amorphous In-Ga-Zn oxide (In:Ga:Zn = 1:3:2), Zn atom (bonded to 4 O; 2.23 Å from the defect) at an O vacancy (charge +2; the missing O was bonded to 2 In, 1 Ga and 1 Zn; nearest metals Zn at 2.2 Å, In at 2.3 Å, In at 2.3 Å, Ga at 2.9 Å and Ga at 3.2 Å); LAK on r2SCAN geometries (remark: such values missed their lab check; a learned potential made the glass); QCC C_Q for Zn-67 -21.8 MHz
O/W(110) (2×1), θ = 0.5 ML, threefold-hollow adsorption, recoil ejection of W from the surface, kick along the outward normal to the W atom, which has 10 W-W and 1 W-O bonds to the surface and lies 1.20 Å below the highest atom, 1.13 nm² cell at 0 K; r2SCAN+rVV10 on r2SCAN geometries (remark: the same calculation in r2SCAN missed its lab check on differences between elements' cohesive energies; the free atom's calculated spin isn't the real one's); unrelaxed removal energy of neutral W (all atoms fixed) 10.38 eV
a-CaMgSi<sub>2</sub>O<sub>6</sub>, reaction Mg-O + NH3 → Mg-NH2 + H-O of one molecule with one Mg-O bond, at one 1.99 Å bond picked as typical, with the attacked Mg bonded to 5 O, and the leaving O to 1 Si, 1 Mg and 1 Ca at angles of 101° and 114° to the bond; r2SCAN on r2SCAN+rVV10 geometries (remark: not checked against measurements; a learned potential made the glass; other bonds change too; the search is unsure in glasses with a metal); energy of the molecular precursor state relative to the gas-phase molecule plus the empty glass 0.13 eV
clean Ta-terminated θ-TaN(0001), ordered monolayer of the amine C10H6F17N (R-NH2 → RNH2*, R = 1H,1H,2H,2H-perfluorodecyl), 2.69 molecules per nm², 1 per cell; rev-vdW-DF2 (remark: this kind of calculation missed its lab check); monolayer thickness d between the uppermost atoms of the uncoated substrate and of the molecules, neglecting H 11.7 Å
β-Si<sub>3</sub>N<sub>4</sub>, complex formed by Si on the N site and Si on the N site, charge +1, spin 1/2, on the N site with 3 Si at a mean 1.73 Å and the N site with 3 Si at a mean 1.73 Å, about C3 symmetry, nucleus: Si with 4 Si at 2.20 to 2.43 Å, part of the defect, 2.43 Å from the atom with the most spin; PBEsol on HSE06 geometries (remark: this charge is never the stable one; the isotropic part lacks core polarization); ²⁹Si a<sub>iso</sub> -77.0 MHz; anisotropic HF interaction constant b for ²⁹Si (defined by A∥ = a + 2b) -35.6 MHz
transition state of the gas-phase ligand exchange Ir(acac)(CO)2 + GeH4 → IrH(CO)2 + GeH3OC(CH3)(CHC(CH3)(O)), singlet path; acac: acetylacetonate; ωB97X-D3(BJ); length of the developing germanium–oxygen bond 2.10 Å; Mayer bond order of the forming Ge-O bond 0.52
gas-phase dissociative ionization e⁻ + W(C2Me2)(CO)5 → W(C2Me2)(CO)4⁺ + CO + 2 e⁻, C2Me2: 2-butyne; ωB97M-V//ωB97X-D3(BJ) (remark: not checked against measurements; far from the other functionals); 0 K thermochemical threshold energy 7.84 eV
lanthanum-doped HfO<sub>2</sub> in the polar Pca2_1 phase, La on 6.25% of cation sites with compensating V_O on 1.56% of O sites, (111) film at +1% biaxial strain, one quasi-random Hf30La2O63 cell, uniform polarization reversal with the polar and spacer layers swapping roles; r2SCAN+rVV10 (remark: not checked against measurements); polarization switching barrier 77.3 meV per formula unit; total energy change on polarization reversal with the dopant configuration frozen 25.8 meV per formula unit; half the switched polarization along c 43.8 μC cm⁻²; spontaneous polarization P<sub>s</sub> perpendicular to the film plane 25.2 μC cm⁻²
reaction NiCp(NO)* → Ni(Cp)* + NO* on Ni-terminated δ-Ni2Si(100) (axes b < a < c) precovered with 13.4 Si per nm², 1.05 nm² cell; harmonic transition-state theory on optB88-vdW//rev-vdW-DF2 (remark: the same calculation in rev-vdW-DF2 missed its lab check on clean surfaces' barriers; may be too fast, as any rise to the separated fragments isn't counted); log10 of the reaction probability per gas-surface collision at 300 °C 0.0
Mg substituting for Al at the Σ5 (310)[001] symmetric tilt grain boundary in θ-CuAl<sub>2</sub>, substituting for Al 2.3 Å from the boundary plane, one solute atom per 0.91 nm²; r²SCAN (remark: not checked against measurements); E<sub>seg</sub> vs. substitutional solute in bulk CuAl<sub>2</sub> (E<sub>seg</sub> < 0: segregation favored) 0.06 eV
Rh (Fm-3m), randomly placed W atoms on Rh sites, 2.9 per 100 lattice sites, atoms at rest, averaged over directions; r2SCAN + Kubo-Greenwood on PBEsol geometries; residual electrical resistivity 7.1 μΩ-cm; residual resistivity per unit defect concentration 2.5 μΩ cm per % of sites
reaction Mo(PF<sub>3</sub>)<sub>6</sub>* → Mo(PF<sub>3</sub>)<sub>5</sub>* + PF<sub>3</sub>* on Mo/Si-terminated tetragonal MoSi<sub>2</sub>(110); harmonic transition-state theory on r2SCAN+rVV10//rev-vdW-DF2 (remark: the same calculation in rev-vdW-DF2 missed its lab check on barriers; only an estimate, as no saddle converged); decadic logarithm of the forward rate coefficient in s⁻¹ at 200 °C -1.4; decadic logarithm of the forward rate coefficient in s⁻¹ at 300 °C 1.1; decadic logarithm of the forward rate coefficient in s⁻¹ at 400 °C 2.9; log10 of the site-normalized backward rate constant in s⁻¹ at unit coverages, 300 °C -11.6; log10 of the reaction probability per gas-surface collision at 300 °C -10.2
iridium interstitial in amorphous GeSe, Fermi level at mid-gap; HSE06 on r2SCAN geometries (remark: not checked against measurements; a learned potential made the glass); energetically favored charge state 1 e
amorphous In-Ga oxide (In:Ga = 2:1), H atom (of a hydroxyl; nearest O at 0.969 and 2.30 Å; its O has In at 2.03 Å (which has 4 O), In at 2.17 Å (6 O)) at interstitial H (charge +1; as a hydroxyl; nearest metals In at 2.4 Å, In at 2.4 Å, In at 3.0 Å, Ga at 3.1 Å and Ga at 3.1 Å); HSE06 on r2SCAN geometries (remark: such values missed their lab check, which had only other elements; a learned potential made the glass); ²H quadrupole coupling constant C_Q 0.288 MHz; electric field gradient asymmetry parameter 0.10
bare Mo(110), Br atom (bonded to Ti, and to 3 Mo of the surface; one of 2 alike) of intact adsorbed TiBr4, coverage 0.89 per nm²; r2SCAN+rVV10 (remark: partly dissociated, with a bond stretched by over 18%; at best metastable, as a reacted form is lower); Br–Ti bond length 2.90 Å; shortest Br(adsorbate)–Mo(surface) bond length 2.69 Å; longest Br–Mo bond length to the surface 2.84 Å; perpendicular height above the outermost heavy atom of the adsorbate-free substrate 2.2 Å
SnSSe (S/Sn/Se, bottom to top) atop monolayer ZrSe<sub>2</sub>, AbC BaC stacking, sites lettered from the bottom, anions in capitals, strained to a common lattice; optB86b-vdW (remark: not checked against measurements); change in electrostatic potential from the bottom vacuum to the top vacuum 185.7 mV; interlayer shear mode (SM) frequency for rigid layers 14.0 1/cm; interlayer breathing mode frequency in the rigid-layer approximation 30.4 1/cm
OSG network (SiCOH) of composition Si<sub>22</sub>C<sub>22</sub>O<sub>33</sub>H<sub>66</sub> with as many CH3 groups as silicon atoms, reaction Si-O + H2S → Si-SH + H-O of one molecule with one Si-O bond, at one 1.61 Å bond picked as typical, with the attacked Si bonded to 3 O and 1 C, and the leaving O to 2 Si at an angle of 149° to the bond; PBE0-D3(BJ) on r2SCAN+rVV10 geometries (remark: barely checked against measurements; the glass is a bond-switching model; probably about 0.2 eV too low, to judge by coupled cluster on molecules; a higher saddle may lie on the way); TS energy (relative to the isolated molecule and bare glass) 1.77 eV; E<sub>a</sub> (from the molecule's lowest state next to the bond) 2.22 eV
gaseous CrO2(OH)(OtBu), name: (tert-butoxo)(hydroxo)dioxochromium; ωB97M-V//ωB97X-D3(BJ); Cr 3d character of the excess-electron orbital in the relaxed anion 64 %; O 2p character of the excess-electron orbital in the relaxed anion 27 %; fraction of the relaxed anion's excess-electron orbital outside the occupied free-atom shells 5 %; √⟨r²⟩ of the excess-electron orbital at the anion's equilibrium structure 1.2 Å
unsupported 12-cation-layer (011) slab cleaved from ferroelectric o-Hf<sub>0.5</sub>Zr<sub>0.5</sub>O<sub>2</sub> (Pca21), polar axis c, Hf and Zr in alternate planes, bare; LDA on r2SCAN+rVV10 geometries (remark: not checked against measurements; includes the effect of the field from its faces' net charge; it may have no barrier to the lower form; only metastable); slab energy in excess of the bulk crystal divided by the total area of both surfaces 2.143 J m-2; relative energy ΔE referenced to monoclinic P21/c bulk 461.0 meV per cation
the reaction cyclo[CH2CH2CH2CH2CH2CH]* → cyclo[CH2CH2CH2CH2CHCH]* + H* on Ir(100); harmonic transition-state theory on rev-vdW-DF2 (remark: this method missed its lab check on barriers); decadic logarithm of the forward rate coefficient in s⁻¹ at 200 °C 9.9; decadic logarithm of the forward rate coefficient in s⁻¹ at 300 °C 10.4; decadic logarithm of the forward rate coefficient in s⁻¹ at 400 °C 10.8; log10 of the site-normalized backward rate constant in s⁻¹ at unit coverages, 300 °C 4.5
ZnO, complex formed by interstitial H and a Zn vacancy defect, net spin 2 μB at charge +1 and 1 μB at charge 0; DD-r2SCAN (remark: the carrier changes its orbital on the way; such barriers missed their lab check, and real ones can be far lower); ΔE<sub>b</sub> for e⁻ capture (Marcus), initial charge state +1 0.86 eV; Marcus activation energy for hole capture by the defect in charge state 0 0.00 eV
product complex of the gas-phase ligand exchange Zr(N(CH3)2)4 + AlCl3 → Zr(N(CH3)2)3Cl + Al(N(CH3)2)Cl2, singlet; ωB97M-V//ωB97X-D3(BJ) (remark: not checked against measurements); H<sub>rel</sub> (298 K, separated reactants as zero) -277.2 kJ mol⁻¹
rutile TiO<sub>2</sub> (P4<sub>2</sub>/mnm, No. 136), Co incorporated on the Ti sublattice, net spin 3 μB at charge +2 and 2 μB at charge +1; HISS (remark: the same atoms are lower as another defect; one charge is never the lowest (negative U); depends on the cell's size; from an extrapolated curve; such values missed their lab check); E<sub>rel</sub> (q = +2, from the q = +1 geometry) 1.45 eV; Huang–Rhys factor in charge state +2, starting from the geometry of charge state +1 38
adsorbed Al(CH<sub>3</sub>)<sub>2</sub>Cl on an Al<sub>3</sub>Sc(111) surface terminated by aluminum and scandium and already carrying 2.5 acetylacetonate ligands per square nanometer, 2.03 nm² cell, acac: acetylacetonate; r2SCAN+rVV10//rev-vdW-DF2 (remark: the same calculation in rev-vdW-DF2 missed its lab check on clean surfaces); surface binding energy of the adsorbate, E<sub>b</sub> (negative if bound) -1.25 eV
fluorinated monoclinic HfO2(-111), with 18.3 F per nm², band of the Hf-F stretch of F bonded to three Hf (mixed with the skeletal bend at Hf bonded to four F and three O; skeletal bend at Hf bonded to five F and three O; 3 modes per cell), 1.3 nm² cell; rev-vdW-DF2 (remark: such values missed their lab check in r2SCAN+rVV10; less sure, as it couples to atoms that were held); harmonic freq. (intensity-weighted avg.) 346 1/cm
GaMe3 adsorbed on bare Ru(10-10), coverage 1.09 per nm², intact; r2SCAN+rVV10 (remark: this method missed its lab check; at best metastable, as a reacted form is lower in r2SCAN+rVV10); adsorption energy, negative when adsorption is favourable -1.05 eV
non-crystalline In–Ga–Zn oxide with [In]:[Ga]:[Zn] = 4:1:1, O atom (bonded to 2 In, 1 Ga and 1 Zn; 2.79 Å from the defect) at interstitial H (charge -1; as H on metal; nearest metals In at 1.8 Å, Zn at 2.0 Å, In at 2.6 Å, Ga at 3.0 Å and Ga at 3.2 Å); LAK on r2SCAN geometries (remark: such values missed their lab check; a learned potential made the glass; usually not the lowest form at this charge); ¹⁷O QCC (C_Q) -1.64 MHz
C in place of O with additional H near the interface of amorphous SiO<sub>2</sub> atop amorphous InGaZnO<sub>4</sub> in model 2, 3.7 Å into the amorphous InGaZnO4 from interface 1; HSE06 (remark: one site in one model; includes a wider rearrangement of the stack; an unsure charge correction; the passivant doesn't stay bonded at the defect; its depth differs with its charge; not checked against measurements); E<sub>b</sub>(H) referenced to H interstitial 5.0 Å inside a-InGaZnO<sub>4</sub>, bound > 0, E<sub>F</sub> = E<sub>V</sub> of a-InGaZnO<sub>4</sub> -0.52 eV; E<sub>b</sub>(H) referenced to H interstitial 5.0 Å inside a-InGaZnO<sub>4</sub>, bound > 0, E<sub>F</sub> = midgap of a-InGaZnO<sub>4</sub> -0.52 eV; binding energy versus interstitial H 5.0 Å into amorphous InGaZnO<sub>4</sub>, positive if bound, n-type limit with E<sub>F</sub> at the a-InGaZnO<sub>4</sub> CBM -0.52 eV
bilayer of H-MoSTe (S-Mo-Te from the bottom) in AbA CbC stacking, sites lettered from the bottom, anions in capitals; HSE06 on r2SCAN+rVV10 geometries (remark: not checked against measurements; rough, as the gap is nearly or fully closed); E<sub>v</sub>(Γ) vs. top-surface vacuum level -3.378 eV; VBM weight on layer 1 from the bottom 98 %; VBM weight on layer 2 from the bottom 2 %; K-valley conduction band edge E<sub>c</sub> relative to the vacuum level on the upper side -3.236 eV; layer-resolved CBM weight (layer 1, numbered bottom to top) 0.00 %; layer-resolved CBM weight (layer 2, numbered bottom to top) 100 %
beta-Ga<sub>2</sub>O<sub>3</sub> (C2/m, No. 12), complex formed by an O vacancy defect and Zr incorporated on the Ga sublattice, on the Ga site with 6 O neighbours at a mean 2.00 Å and the O site with 3 Ga neighbours at a mean 1.87 Å, net spin 1 μB at charge +2 and 0 μB at charge +1, in a metastable form at charge +2; HSE06 (remark: one charge is never the lowest (negative U); the pair isn't bound at some charges; such values missed their lab check); E<sub>rel</sub> (q = +2, from the q = +1 geometry) 1.28 eV; Huang–Rhys factor in charge state +2, starting from the geometry of charge state +1 46; effective phonon energy ħΩ in charge state +2, along the +2/+1 configuration coordinate 23 meV; E<sub>rel</sub> (q = +1, from the q = +2 geometry) 1.46 eV; Huang–Rhys factor in charge state +1, starting from the geometry of charge state +2 44; effective phonon energy ħΩ in charge state +1, along the +2/+1 configuration coordinate 29 meV
4H-SiC (P6<sub>3</sub>mc, No. 186), Hg incorporated on the Si sublattice, 4H polytype, charge -1, spin 1/2, on the hexagonal site of Si, about C1 symmetry, nucleus: Si with 4 C at 1.85 to 1.90 Å, 5.01 Å from the atom with the most spin; PBEsol on HSE06 geometries (remark: rough, as it's sensitive to the k-mesh; the isotropic part lacks core polarization); ²⁹Si a<sub>iso</sub> 10.1 MHz; anisotropic HF interaction constant b for ²⁹Si (defined by A∥ = a + 2b) -1.51 MHz
Si<sub>4</sub>O<sub>5</sub>N<sub>2</sub>/Si(001) interface, Si atom (bonded to 1 H at 1.47 Å, 2 O at 1.61 to 1.62 Å and 1 N at 1.72 Å; 1.9 Å from the defect's centre; 4.6 Å into the amorphous Si4O5N2 from the other interface) at an O vacancy (charge +1; spin moment 1 μB; 4.7 Å into the amorphous Si4O5N2 from the interface) in a stack; PBEsol ΔSCF on HSE06 geometries (remark: atoms' shifts narrowly missed their lab check; one small model of the interface; atoms move off their sites; a bond of the stack has broken; the frozen core made Si's shifts 12% too large in test molecules); Si 2p binding-energy shift excluding final-state screening, vs. the same atom with no defect -0.68 eV; final-state (screening) contribution to the Si 2p binding energy shift relative to the same atom in the defect-free structure 0.00 eV